Q: What does r2SCAN+rVV10 give for the (110) surface of Pd4P in I41/a (7.2 Å film)?
A: The E_surf is 1.7 J m⁻².

Task: estimate the GGA-PBEsol result for the (100) surface of Fe3Ni2 in Pmna (4.0 Å film).
Answer: E_surf 2.4 J m⁻²

Q: What does r2SCAN+rVV10 give for the (010) surface of Sc2CoAs in Amm2 (10.7 Å film) (remark: doubtful: it includes the strain energy of another functional's geometry)?
A: The E_surf is 1.6 J m⁻².

Q: What does r²SCAN give for the (101) surface of In2FeS4 in I-42m, tetragonal (thickness t = 9.9 Å) (remark: doubtful: it includes the strain energy of another functional's geometry)?
A: The E_surf is 0.6 J m⁻².

Q: What does GGA-PBEsol give for the (11-20) surface of YH2Cl in P6/mmm, hexagonal (thickness t = 7.6 Å)?
A: The E_surf is 0.6 J m⁻².

Q: What does SOGGA give for the (110) surface of CuAg2Mg in Fm-3m, cubic (thickness t = 6.7 Å) (remark: doubtful: it includes the strain energy of another functional's geometry)?
A: The E_surf is 1.2 J m⁻².

Q: What does r²SCAN give for the (11-20) surface of SnIn in P-6m2, hexagonal (thickness t = 14.6 Å) (remark: doubtful: it includes the strain energy of another functional's geometry)?
A: The E_surf is 0.4 J m⁻².

Q: What does HSE give for the (001) surface of cubic NaO3Cl (thickness t = 9.9 Å)?
A: The E_surf is 0.1 J m⁻².

Q: What does HSE12s give for the (110) surface of SnNi2Nb in Fm-3m, cubic (thickness t = 10.8 Å) (remark: doubtful: it includes the strain energy of another functional's geometry)?
A: The E_surf is 1.8 J m⁻².

Task: estimate the PET-OMat-S (machine-learned potential) result for the (001) surface of AgScSrTe3 in P21/m, monoclinic (thickness t = 9.5 Å).
Answer: E_surf 0.2 J m⁻²

Task: estimate the r²SCAN result for the (100) surface of TaAs2 in I4/mmm, tetragonal (thickness t = 10.2 Å).
Answer: E_surf 1.3 J m⁻²

Q: What does HSE give for the (100) surface of Zn3PtBa in I4mm, tetragonal (thickness t = 4.4 Å) (remark: doubtful: it includes the strain energy of another functional's geometry)?
A: The E_surf is 0.6 J m⁻².

Q: What does PET-MAD-S 1.6 (machine-learned potential) give for the (110) surface of Pd2ZrMg in Fm-3m, cubic (thickness t = 6.9 Å)?
A: The E_surf is 1.4 J m⁻².

Q: What does SOGGA give for the (110) surface of ordered YIn0.2Al0.8 in P4/mmm, tetragonal (thickness t = 10.1 Å) (remark: doubtful: it includes the strain energy of another functional's geometry)?
A: The E_surf is 1.3 J m⁻².

Task: estimate the MACE-MPA-0 (machine-learned potential) result for the (11-20) surface of CuMgAs in P3m1, trigonal (thickness t = 6.2 Å).
Answer: E_surf 0.6 J m⁻²

Task: estimate the PET-MAD-S 1.6 (machine-learned potential) result for the (100) surface of MoB-type WB (thickness t = 6.2 Å).
Answer: E_surf 3.7 J m⁻²

Q: What does r²SCAN give for the (100) surface of NbTi in P4/nmm, tetragonal (thickness t = 13.0 Å)?
A: The E_surf is 2.1 J m⁻².

Task: estimate the DFT-LDA result for the (100) surface of Ti3Al in I4/mmm (3.9 Å film) (remark: doubtful: it includes the strain energy of another functional's geometry).
Answer: E_surf 2.0 J m⁻²

Q: What does r2SCAN+D4 give for the (010) surface of RbCsHOCl in Cm, monoclinic (thickness t = 10.8 Å)?
A: The E_surf is 0.4 J m⁻².

Q: What does GGA-PBEsol give for the (001) surface of Y2GeAs in Cmcm, orthorhombic (thickness t = 7.9 Å)?
A: The E_surf is 1.3 J m⁻².

Task: estimate the HSE result for the (100) surface of Sn4Ni in P4/nbm, tetragonal (thickness t = 9.4 Å) (remark: doubtful: it includes the strain energy of another functional's geometry).
Answer: E_surf 0.7 J m⁻²

Q: What does GGA-PBEsol give for the (100) surface of TiAu4 in I4/m (6.5 Å film)?
A: The E_surf is 1.9 J m⁻².

Q: What does SevenNet-0 (machine-learned potential) give for the (11-20) surface of Mn4NiAuN2 in P-6m2 (4.2 Å film)?
A: The E_surf is 1.1 J m⁻².

Q: What does DFT-LDA give for the (0001) surface of Al3Co in P63/mmc, hexagonal (thickness t = 11.2 Å) (remark: doubtful: it includes the strain energy of another functional's geometry)?
A: The E_surf is 1.8 J m⁻².